Relaxed structures from a DFT study of Mg on Si's site next to interstitial O in SiC (P63mc); 4H polytype, on the C site with 4 Si at 1.88 to 1.90 Å and the Si site with 4 C at 1.88 to 1.89 Å

They can include metastable forms, forms that only their symmetry keeps from distorting, and reference structures, such as a clean host or a free molecule. Many lattices were held, and may come from another functional. Learned potentials proposed many of the starting structures, and made any amorphous part.

A supercell with the defect (80 C, 1 Mg, 1 O and 79 Si atoms), relaxed in r2SCAN:
161
Lattice="-6.1558 10.6622 0 7.6948 -2.6655 -10.0772 -12.3116 -5.3311 0" pbc="T T T"
Si -9.222 0.002 -10.073
Si -6.183 -0.026 -10.075
Si -3.075 -0.011 -10.068
Si 0.017 -0.003 -10.066
Si 1.549 2.669 -10.069
Si -4.763 2.552 -9.931
Si -1.392 2.57 -9.918
C -6.159 -5.331 -8.196
C -3.083 -5.334 -8.196
C -7.7 -2.669 -8.195
C -4.619 -2.66 -8.199
C -1.533 -2.668 -8.197
C 1.544 -2.682 -8.202
C 4.616 -2.679 -8.202
C -9.234 -0.003 -8.184
C -6.172 -0.006 -8.191
C -3.071 0.001 -8.189
C 0.013 -0.011 -8.178
C 3.077 -0.008 -8.194
C -10.777 2.661 -8.194
C -7.704 2.66 -8.187
C 1.543 2.659 -8.178
C -6.154 5.322 -8.196
C 0 5.323 -8.186
C -4.66 2.621 -8.089
C -1.492 2.622 -8.078
C -3.075 5.256 -8.02
Si -4.622 -6.224 -7.573
Si -6.161 -3.555 -7.576
Si -3.075 -3.553 -7.579
Si 0.006 -3.565 -7.566
Si -7.704 -0.898 -7.556
Si -4.622 -0.878 -7.579
Si -1.532 -0.896 -7.556
Si 1.548 -0.911 -7.558
Si 4.612 -0.901 -7.575
Si -9.244 1.775 -7.557
Si 3.08 1.767 -7.56
Si -7.695 4.442 -7.57
Si 1.538 4.441 -7.553
Si -3.075 7.083 -7.559
Si -0.005 7.101 -7.562
Si 0.039 1.745 -7.497
Si -6.198 1.754 -7.51
Si -3.077 1.759 -7.514
Si -4.633 4.423 -7.521
Si -1.522 4.423 -7.515
C -7.704 -6.226 -5.679
C -9.236 -3.56 -5.668
C -6.158 -3.546 -5.689
C -3.079 -3.543 -5.692
C -10.771 -0.891 -5.656
C -7.698 -0.89 -5.664
C -1.538 -0.886 -5.664
C 1.54 -0.897 -5.662
C -4.621 -0.844 -5.707
C -12.312 1.776 -5.661
C -9.24 1.779 -5.659
C -10.777 4.442 -5.679
C -7.695 4.444 -5.675
C -6.153 7.104 -5.671
C -3.077 7.106 -5.656
C -6.18 1.781 -5.639
C -3.077 1.788 -5.641
C 0.017 1.764 -5.623
C -4.636 4.436 -5.629
C -1.52 4.436 -5.625
Si -6.171 -5.334 -5.089
Si -1.533 -2.668 -5.052
Si -4.619 -2.609 -5.122
Si -9.227 5.334 -5.088
Si -10.763 -2.666 -5.024
Si -7.701 -2.67 -5.05
Si -12.304 0.002 -5.025
Si -9.234 0 -5.035
Si -6.164 0.01 -5.042
Si -3.076 0.013 -5.045
Si 0.006 -0.011 -5.023
Si 3.076 -0.003 -5.041
Si -10.777 2.668 -5.042
Si -7.708 2.675 -5.03
Si -4.629 2.666 -5.021
Si -1.528 2.665 -5.017
Si -6.163 5.334 -5.029
Si -3.078 5.325 -5.037
Si -4.616 7.991 -5.039
Si -1.539 7.994 -5.042
C -4.618 -2.564 -3.276
C -7.705 -2.669 -3.171
C -6.162 0.031 -3.173
C -3.075 0.03 -3.175
C -13.846 2.675 -3.151
C -12.311 5.34 -3.188
C -9.241 5.348 -3.189
C -7.685 7.994 -3.171
C -4.613 7.996 -3.151
C -9.228 -5.329 -3.15
C -10.771 -2.662 -3.142
C -12.306 0.01 -3.14
C -9.233 0.006 -3.146
C 0.002 -0.005 -3.14
C -10.773 2.676 -3.144
C -7.708 2.689 -3.146
C -4.622 2.674 -3.14
C -1.535 2.674 -3.139
C -6.169 5.34 -3.139
C -3.08 5.336 -3.146
Si -10.777 6.318 -2.864
Si -10.77 -4.441 -2.517
Si -7.687 -4.433 -2.525
Si -12.31 -1.77 -2.513
Si -9.233 -1.776 -2.512
Si -6.19 -1.736 -2.541
Si -3.044 -1.737 -2.542
Si -13.851 0.892 -2.521
Si -10.769 0.894 -2.514
Si -7.697 0.907 -2.52
Si -4.617 0.893 -2.525
Si -1.536 0.898 -2.515
Si -15.389 3.555 -2.521
Si -12.308 3.563 -2.524
Si -9.243 3.575 -2.522
Si -6.16 3.563 -2.514
Si -3.079 3.558 -2.515
Si -7.708 6.234 -2.519
Si -4.619 6.223 -2.518
Si -6.152 8.881 -2.511
O -10.766 6.704 -1.238
C -6.349 -1.657 -0.725
C -2.88 -1.654 -0.725
C -10.77 -4.44 -0.625
C -12.315 -1.761 -0.624
C -9.269 -1.781 -0.621
C -13.858 0.879 -0.627
C -10.772 0.893 -0.622
C -7.715 0.929 -0.628
C -4.615 0.89 -0.633
C -1.512 0.934 -0.624
C -12.327 3.514 -0.617
C -9.227 3.541 -0.618
C -15.382 3.554 -0.626
C -6.154 3.562 -0.619
C -3.082 3.556 -0.623
C -13.837 6.215 -0.618
C -7.706 6.222 -0.611
C -4.616 6.223 -0.622
C -6.118 8.879 -0.62
C -10.772 5.842 -0.234
Si -10.788 -2.661 -0.005
Si -13.846 -2.646 -0.005
Si -7.701 -2.639 -0.017
Si -12.311 0.005 -0.006
Si -9.233 -0.001 -0.007
Si -6.185 0.013 -0.029
Si -3.039 0.019 -0.031
Si 0.002 0 -0.007
Si -4.616 2.66 -0.005
Si -15.4 5.331 0.001
Si -3.086 5.324 -0.003
Si -7.687 8.027 -0.011
Mg -10.77 8.241 -0.004
